At the GGA-PBEsol level, NbBiBa2O6 (No. 12) shows a mean electron mass of 0.48 electron masses.
According to GGA-PBEsol, TaVMo2 (Cmmm) has an energy of formation of -0.1 eV per atom.